First-principles data

compound & space group & theory & energy of formation [eV/atom] & lab value \\
\hline
β-CuBr & P6$_{3}$mc & PET-MAD-S 1.6+D3(BJ) (machine-learned potential) & -0.43 & CuBr (F-43m): formation enthalpy -105 kJ/mol (single crystal, 298.15 K) \\